Computed values

PET-OMat-S (machine-learned potential) gives Al2 Cu2 In1 Ni2 (space group Amm2, No. 38) a shear modulus (Hill average) of 34.10 GPa, a Young's modulus (Hill average) of 94.00 GPa, a highest zone-centre vibration of the computed cell of 309.1 cm⁻¹, an energy of mixing from Ni2Cu2Al3 and Ni2Cu2In3 in the I4mm structure of 45.64 meV/atom, a Poisson's ratio (Hill average) of 0.378 and a longitudinal speed of sound in a polycrystal of 4.889 km/s.
PET-MAD-S 1.6 (machine-learned potential) gives a vanadium dopant on a tungsten site (7-fold site) in Mo1 O8 W2 (space group Amm2, No. 38) (substitution level 1/6) a substitution energy of -0.53 eV.
r2SCAN+rVV10 predicts that neutral V(N) in C1 N1 Ti6 (space group P-31c, No. 163) (48-atom cell, chemical potentials of the pure elements) (remark: doubtful: it includes the strain energy of another functional's geometry) has a formation energy of 4.70 eV.
DFT (r2SCAN) gives Bi substituting for Si in Ag2ZnSiTe4 (space group I-4) (1 in 5) a lattice constant a of 6.355 Å, a lattice constant c of 12.12 Å, a mean distance from the doped site to its 4 nearest neighbours of 2.950 Å and a change in volume per atom of 2.392 %.